Calculated properties

As2BiGa2In (space group P3m1); SCAN; electronic density of states near the Fermi level (within about 0.2 eV): 0.179 states/eV per atom
NiAs-type titanium monoarsenide; r²SCAN (remark: doubtful: it includes the strain energy of another functional's geometry); formation energy per atom: -1.1 eV/atom
PtNiSi2 (space group Pmc21); GGA-PBE; electronic density of states near the Fermi level (within about 0.2 eV): 0.237 states/eV per atom
CuF8Na4Pd (space group P-1); GGA-PBEsol; average volume per atom: 13 Å3/atom